Calculated properties

Compound	System	Method	Remark	Result
the gas-phase protolysis Pt(CH3)CpI2 + HI → PtCpI3 + CH4	-	r2SCAN-D4//ωB97X-D3(BJ)	the same calculation in ωB97M-V missed its lab check on activation energies	enthalpy of activation at 298 K (singlet pathway, from separated reactants) 124.3 kJ mol⁻¹
reaction Al(N(CH3)2)3(g) + Si2H6(g) → Al(N(CH3)2)2(SiH3)(g) + SiH3N(CH3)2(g)	-	PBE0-D3(BJ)//ωB97X-D3(BJ)	not checked against measurements	enthalpy of activation at 298 K (singlet pathway, from separated reactants) 36.4 kJ mol⁻¹
gas-phase protolytic ligand exchange between Ga(CH3)3 and HN(CH3)2 forming Ga(N(CH3)2)(CH3)2 and CH4	-	ωB97M-V//ωB97X-D3(BJ)	this method missed its lab check on activation energies	enthalpy of activation at 298 K (singlet pathway, from separated reactants) 54.7 kJ mol⁻¹
exchange reaction ReCl5(g) + SiH(CH3)3(g) → ReHCl4(g) + SiCl(CH3)3(g)	-	PW6B95-D3(BJ)//ωB97X-D3(BJ)	not checked against measurements; strong spin-orbit coupling is left out	298 K activation enthalpy for the triplet channel measured from the separated-reactant asymptote 9.6 kJ mol⁻¹
gas-phase protolysis Rh(hfac)(CO)2 + CH3CH(CH3)OH → Rh(CH3CH(CH3)O)(CO)2 + Hhfac	Hhfac: hexafluoroacetylacetone (enol), hfac: hexafluoroacetylacetonate	PW6B95-D3(BJ)//ωB97X-D3(BJ)	the same calculation in ωB97M-V missed its lab check on activation energies; a lower saddle may exist	enthalpy of activation at 298 K (singlet pathway, from separated reactants) 134.4 kJ mol⁻¹
the gas-phase abstraction Rh(EtCp)(CO)2 + Cl → Rh(cyclo[C(CH2CH2)CHCHCHCH])(CO)2 + HCl	-	PW6B95-D3(BJ)//ωB97X-D3(BJ)	the same calculation in ωB97M-V missed its lab check on activation energies; the saddle lies below the separated products	enthalpic barrier at 298 K from infinitely separated reactants along the doublet reaction path -24.5 kJ mol⁻¹
protonolysis reaction Ti(CH3O)3Cl(g) + CH3OH(g) → Ti(CH3O)4(g) + HCl(g)	-	PW6B95-D3(BJ)//ωB97X-D3(BJ)	the same calculation in ωB97M-V missed its lab check on activation energies; the saddle lies below the separated products	enthalpy of activation at 298 K (singlet pathway, from separated reactants) 11.9 kJ mol⁻¹
the gas-phase protolysis SiH2Br2 + H2 → SiH3Br + HBr	-	r2SCAN-D4//ωB97X-D3(BJ)	the same calculation in ωB97M-V missed its lab check on activation energies	enthalpy of activation at 298 K (singlet pathway, from separated reactants) 191.3 kJ mol⁻¹
gas-phase abstraction Pt(CH3)3Cp + O → Pt(CH2)(CH3)2Cp + OH	-	PW6B95-D3(BJ)//ωB97X-D3(BJ)	the same calculation in ωB97M-V missed its lab check on activation energies; the saddle lies below the separated products	298 K activation enthalpy for the triplet channel measured from the separated-reactant asymptote -12.6 kJ mol⁻¹
reaction BBr3(g) + SiHCl3(g) → BBr2SiCl3(g) + HBr(g)	-	ωB97M-V//ωB97X-D3(BJ)	not checked against measurements	enthalpy of activation at 298 K (singlet pathway, from separated reactants) 160.6 kJ mol⁻¹
the gas-phase oxidative addition Co(CH2CHCH2)(CO)2 + CH3OH → CoH(CH2CHCH2)(CH3O)(CO)2	-	PBE0-D3(BJ)//ωB97X-D3(BJ)	the same calculation in ωB97M-V missed its lab check on activation energies	enthalpy of activation at 298 K (singlet pathway, from separated reactants) 134.1 kJ mol⁻¹
gas-phase addition of GeH4 to OsO4 to form OsO2(GeH3O)(OH)	-	PW6B95-D3(BJ)//ωB97X-D3(BJ)	not checked against measurements	enthalpy of activation at 298 K (singlet pathway, from separated reactants) 56.4 kJ mol⁻¹
the gas-phase protolysis InCp + CH3CH2OH → In(CH3CH2O) + CpH	-	PW6B95-D3(BJ)//ωB97X-D3(BJ)	the same calculation in ωB97M-V missed its lab check on activation energies; the saddle lies below the separated products	enthalpy of activation at 298 K (singlet pathway, from separated reactants) 66.2 kJ mol⁻¹
exchange reaction MoO2F2(g) + BCl3(g) → MoO2ClF(g) + BCl2F(g)	-	CCSD(T)//ωB97X-D3(BJ)	not checked against measurements; its basis overbinds saddles with such heavy atoms, so the barrier is probably too low	enthalpy of activation at 298 K (singlet pathway, from separated reactants) 4.9 kJ mol⁻¹
the gas-phase protolysis Ti(CH3O)2Cl2 + CH3OH → Ti(CH3O)3Cl + HCl	-	ωB97M-V//ωB97X-D3(BJ)	this method missed its lab check on activation energies; the saddle lies below the separated products	enthalpy of activation at 298 K (singlet pathway, from separated reactants) 8.2 kJ mol⁻¹
the gas-phase ligand exchange SiH2I2 + AlI3 → SiHI3 + AlHI2	-	CCSD(T)//ωB97X-D3(BJ)	not checked against measurements; its basis overbinds saddles with such heavy atoms, so the barrier is probably too low	enthalpy of activation at 298 K (singlet pathway, from separated reactants) 67.4 kJ mol⁻¹
gas-phase protolysis MoH2Cp2 + (CH3)3CNH2 → MoH((CH3)3CNH)Cp2 + H2	-	PBE0-D3(BJ)//ωB97X-D3(BJ)	the same calculation in ωB97M-V missed its lab check on activation energies	enthalpy of activation at 298 K (singlet pathway, from separated reactants) 270.9 kJ mol⁻¹
protonolysis reaction CrO2Cl2(g) + HI(g) → CrO2ClI(g) + HCl(g)	-	r2SCAN-D4//ωB97X-D3(BJ)	the same calculation in ωB97M-V missed its lab check on activation energies	enthalpy of activation at 298 K (singlet pathway, from separated reactants) 62.1 kJ mol⁻¹
protonolysis reaction VCl4(g) + N2H4(g) → V(NH2NH)Cl3(g) + HCl(g)	-	ωB97M-V//ωB97X-D3(BJ)	this method missed its lab check on activation energies	enthalpic barrier at 298 K from infinitely separated reactants along the doublet reaction path -23.9 kJ mol⁻¹
gas-phase reaction HfCpCl3 + cyclo[OSiH2OSiH2OSiH2] → Hf(OSiH2OSiH2OSiH2(cyclo[CHCHCHCHCH]))Cl3	second reactant: a molecular model of a siloxane ring of three Si; surface modeled: silica	PW6B95-D3(BJ)//ωB97X-D3(BJ)	not checked against measurements; another of the model's groups binds in the highest saddle, which may lie too low	enthalpy of activation at 298 K (singlet pathway, from separated reactants) 134.9 kJ mol⁻¹
protonolysis reaction Sn(CH3)2(OH)2(g) + H2O(g) → Sn(CH3)(OH)3(g) + CH4(g)	-	r2SCAN-D4//ωB97X-D3(BJ)	the same calculation in ωB97M-V missed its lab check on activation energies	enthalpy of activation at 298 K (singlet pathway, from separated reactants) 100.4 kJ mol⁻¹
gas-phase reaction Mo(MeCp)(CO)(NO) + SiH3NHSiH3 → MoH(N(SiH3)2)(MeCp)(CO)(NO)	second reactant: a molecular model of an imide bridge; surface modeled: silicon nitride	PBE0-D3(BJ)//ωB97X-D3(BJ)	not checked against measurements	enthalpy of activation at 298 K (singlet pathway, from separated reactants) -37.4 kJ mol⁻¹
the gas-phase ligand exchange TiH2F2 + SiH4 → TiH3F + SiH3F	-	CCSD(T)//ωB97X-D3(BJ)	not checked against measurements; the saddle lies below the separated products; its basis overbinds saddles with such heavy atoms, so the barrier is probably too low	enthalpy of activation at 298 K (singlet pathway, from separated reactants) 75.1 kJ mol⁻¹
ligand redistribution between SiH2Br2 and SiH4 in the gas phase, giving 2 SiH3Br	-	r2SCAN-D4//ωB97X-D3(BJ)	not checked against measurements	enthalpy of activation at 298 K (singlet pathway, from separated reactants) 159.4 kJ mol⁻¹